MACE-MPA-0+D3(BJ) (machine-learned potential) predicts that H4K2NP (Pm) has a highest zone-centre vibration of the computed cell of 3316 cm⁻¹. SevenNet-0 (machine-learned potential) predicts that Ge2SSb2Se2Te2 (Cm) has a highest zone-centre vibration of the computed cell of 224.2 cm⁻¹. MACE-MPA-0 (machine-learned potential) gives alpha-ClCs (Pm-3m) a highest zone-centre vibration of the computed cell of 109.0 cm⁻¹. SevenNet-0 (machine-learned potential) gives PdPtPb8 (C222) a highest zone-centre vibration of the computed cell of 112.5 cm⁻¹ and an energy of mixing from PtPb4 and PdPb4 in the Ccce structure of 3.321 meV/atom. GGA-PBEsol gives AsGa2In2Sb3 (Cm) a highest zone-centre vibration of the computed cell of 229.4 cm⁻¹. PET-MAD-S 1.6 (machine-learned potential) predicts that zincblende GeSi has a highest zone-centre vibration of the computed cell of 411.2 cm⁻¹ and an energy of mixing from Si and Ge in the Fd-3m structure of 9.045 meV/atom. AM05 predicts that Ag6BiSbSe6 (R3) has a highest zone-centre vibration of the computed cell of 204.9 cm⁻¹ and an energy of mixing from Ag3SbSe3 and Ag3BiSe3 in the R3c structure of -4.391 meV/atom. DFT-LDA predicts that Al2GaIn3N6 (P31m) has a highest zone-centre vibration of the computed cell of 717.6 cm⁻¹, an energy of mixing from InAlN2 and InGaN2 in the P3m1 structure of -0.685 meV/atom, a hole mass (harmonic mean over directions) of 0.388 m_e, a shear modulus (Hill average) of 77.29 GPa, a Young's modulus (Hill average) of 201.3 GPa and a Poisson's ratio (Hill average) of 0.302.